First-principles data

Pb2Sb2O4BrCl [Amm2] was studied in r2SCAN, where its mean distance from Cl to its 16 nearest neighbours equals 3.566 Å.